r²SCAN run on trigonal Ba6 Pt2 Zn1 [P-31m] finished: electric field gradient Vzz at Pt = -1.23 ×10²¹ V/m², asymmetry parameter η of the Pt EFG tensor = 0.00
r2SCAN + spin-orbit coupling run on Zr6CoPd [I4/mmm] finished: magnetic anisotropy energy density = -0.073 MJ/m³, E_MAE = -0.075 meV per magnetic atom
r²SCAN run on hexagonal B1 Ir3 Mg3 Zn2 [P-62m] finished: electric field gradient Vzz at B = -0.19 ×10²¹ V/m²
r2SCAN+rVV10 shifted to the HSE06 gap run on tetragonal Br4 S9 V4 [P4/nmm] finished: absorption coefficient at 589 nm from direct transitions = 23 per μm
r2SCAN + spin-orbit coupling run on namansilite (NaMnSi2O6) finished: orbital moment per Mn atom for M ∥ [0.25 0 1] = -0.025 μ_B, μ_orb of Mn (spins ∥ [3 0 −1]) = -0.004 μ_B
HSE run on cubic Ba2 O6 Pt1 Y1 [Fm-3m] finished: largest magnitude of the magnetisation integrated over one Pt-centred atomic sphere = 0.44 μ_B
r²SCAN run on monoclinic calcium acid pyrophosphate (CaH2P2O7) [C2/c], at 300 kelvin finished: a-axis lattice thermal conductivity of a single 100 nm grain = 3.2 W/(m·K), single-grain lattice thermal conductivity κl (b axis, 100 nm grain) = 2.7 W/(m·K), single-grain lattice thermal conductivity κl (c axis, 100 nm grain) = 2.5 W/(m·K)
r²SCAN run on tetragonal Hf1 Ir1 Pd1 Zn1 [I-4m2] finished: magnitude of CQ(Ir) = 72.5 MHz, highest Ir NQR frequency = 36.3 MHz
r²SCAN run on ZrAg2Au [I-4m2], 197Au Mössbauer spectrum finished: ΔEQ(Au) = -1.08 mm/s, electric field gradient Vzz at Au = -10.2 ×10²¹ V/m², asymmetry parameter η of the Au EFG tensor = 0.00
r²SCAN run on tetragonal Cu2 Hg1 O4 [I4_1/a] finished: polaron-renormalized electron effective mass = 1.4 mₑ
r2SCAN+rVV10 run on C (100) (Fd-3m) grown on SrSnO3 (010) (Pnma) finished: interfacial dipole = 1.00 eV
r2SCAN+rVV10 run on TaP (001) (I4_1md) grown on KTaO3 (110) (Pm-3m) (remark: this method failed a lab check: work of separation) finished: work of separation (WoS) = 0.74 J m-2